According to r2SCAN+D3(BJ), the Na2KCl3 (010) surface in Immm (11.8 Å thick film) has a γ_surf of 0.23 J/m^2.